Crystal, System, Theory, Remark, Result
rutile SnO₂, "C-on-O substitution (CO), M_tot = 0 μ_B at q = +6, M_tot = 1 μ_B at q = +5", r²SCAN, "it has rearranged away from the named sites; the same atoms are lower as another defect; one charge is never the lowest (negative U); an unsure charge correction; such barriers missed their lab check, and real ones can be far lower", classical barrier for hole capture at charge state +5 (configuration-coordinate diagram) 0.04 eV
extra carbon atom in an interstitial position near the SiO₂/SiC(112̄0) boundary (4H polytype), "a-SiO₂, distance to interface 2 = 2.5 Å, q = +2: bonds to 2 O + 1 Si, q = -2: bonds to 2 O + 1 Si", HSE, one site in one model; includes a wider rearrangement of the stack; its rebonding leaves an atom further out short of a bond; the defect moves or rebonds away from this site; not converged with the cell's size; this method missed its lab check, "effective electron correlation energy, U_eff, of the defect in charge state +1 1.18 eV"
"bare NiSi(010), in the setting Pnma, whose b is the shortest axis", "surface Ni atom (bonded to 4 Si, and to I and Ti of the adsorbate; 0.2 Å above the adsorbate-free surface's top heavy atom) beside reacted TiI4 (split into I2Ti (on Ni and Si), I (on Si) and I (on Ni)), coverage 0.89 per nm²", PBEsol ΔSCF on r2SCAN+rVV10 geometries, "its lab check passed, but had no case like this; the thin slab distorts; the surface is metastable, as it has a lower form; other products may be lower", Ni 2p3/2 binding energy shift relative to the substrate peak -0.69 eV
bare Fe(100), "recoil ejection of Fe from the surface, kick along the outward normal to the Fe atom, which has 9 Fe-Fe bonds to the surface and is outermost, 0.65 nm² cell at 0 K, one trajectory after a recoil of 5.865 eV", r2SCAN molecular dynamics, -, max. Fe restoring force 2.39 eV/Å; iron height increase Δh at peak force 1.12 angstrom; angle between the flight direction and the surface normal as the Fe comes clear 1 °; lateral kinetic energy of the Fe atom as it clears the surface 0.00 eV; instantaneous kinetic energy of the substrate atoms as the Fe breaks clear 0.14 eV; maximum slab-atom displacement d_max as the Fe clears the surface 0.21 angstrom
c-In₂O₃, "vacancy-Sn pair (VO–SnIn), 6-fold O-coordinated In site, mean distance 2.19 Å, total magnetic moment 0 μB for q = +3 and 1 μB for q = +2", HSE, one charge is never the lowest (negative U); the pair isn't bound at some charges; from an extrapolated curve; such values missed their lab check, "relaxation energy in charge state +2, from the equilibrium geometry of charge state +3 0.47 eV; Huang–Rhys S of the final charge state +2 after a vertical transition at the geometry of charge state +3 17"
t-phase ZrO₂ (P42/nmc) with 6.25% Lu (cation-site basis) and 1.56% compensating O vacancies (O-site basis), "on a (111) polar-phase template at 0% epitaxial strain, in its own energetically favored orientation, one Zr₃₀Lu₂O₆₃ quasirandom configuration", r2SCAN+rVV10, this method missed its lab check, total energy relative to the ferroelectric orthorhombic (Pca2_1) film 4.0 meV per formula unit
HCHO(a) → HCO(a) + H(a) on the Mo(110) surface with a preadsorbed bromine density of 6.2 atoms/nm², lateral cell area: 1.12 nm², rev-vdW-DF2, -, "r(C···H) of the scissile bond in the transition structure 1.51 angstrom; abs(ν_imag) at the TS, rigid slab 914 cm⁻¹; net charge on the adsorbate at the saddle point (Bader partitioning) -1.01 e; zero-point energy correction to the forward activation energy -0.12 eV"
short-circuited RuO₂(100)/Pca2_1-ZrO₂(001)/RuO₂(100) heterostructure with each electrode terminated by its O plane, "8 cation planes thick, rutile RuO2 strained to fit the film, abrupt single-domain model, polarization counted from cubic fluorite, polarized from bottom to top, with one O moved from the film's outermost layer into the electrode at the bottom interface, one per 80 Å², neutral cell, planes counted from the interface that the polarization points away from", r2SCAN+rVV10, not checked against measurements; an electrode reconstructed; the film's middle turned into the tetragonal phase, average Bader charge of the cations in cation plane 1 2.65 e; average Bader charge of the cations in cation plane 2 2.68 e; average Bader charge of the cations in cation plane 3 2.68 e; average Bader charge of the cations in cation plane 4 2.68 e; average Bader charge of the cations in cation plane 5 2.68 e; average Bader charge of the cations in cation plane 6 2.68 e